crystal	space group	method	calculated least direct gap [eV]
USrON₂	P4/mmm	HSE06 hybrid DFT	1.60
LaOBr₃	Cmc2₁	HSE06 hybrid DFT	2.61